First-principles data

hydroxylated (0001) face of La<sub>2</sub>O<sub>3</sub> in the hexagonal phase with an areal density of 10.0 OH per nm², band of the O-H stretch of OH bonded to three La (7 modes per cell), cell area 1.2 nm² | rev-vdW-DF2 (remark: one of several forms of this termination) | bond length averaged over the stretching bonds 0.972 Å
amorphous In-Ga oxide (In:Ga = 2:1), O atom (bonded to 4 In; 2.29 Å from the defect) at an O vacancy (charge +2; the missing O was bonded to 2 In and 1 Ga; nearest metals Ga at 2.0 Å, In at 2.0 Å, In at 2.5 Å, In at 3.4 Å and In at 3.4 Å) | LAK on r²SCAN geometries (remark: such values missed their lab check; a learned potential made the glass) | ¹⁷O quadrupole coupling constant (C_Q) -1.80 MHz